DFT results

At the PBEsol ΔSCF on r2SCAN+rVV10 geometries level, a surface Al atom (bonded to 3 O, and to F of the adsorbate; 2.8 Å below the adsorbate-free surface's top heavy atom) beside reacted XeF2 (split into Xe (with no bond to the surface) and 2 × F (on Al)) on a-Al2O3 (7.2 F/nm²) (adsorbed at an areal density of 0.90/nm²) (remark: its lab check passed, but had no case like this; one small patch, and a learned potential made the glass; the surface is metastable, as it has a lower form; its calibration, in a metal, may not carry over; other products may be lower) shows a core-level Al 2p3/2 binding energy (from the vacuum level of the adsorbate-free surface, calibrated to one measured line) of 81.91 eV.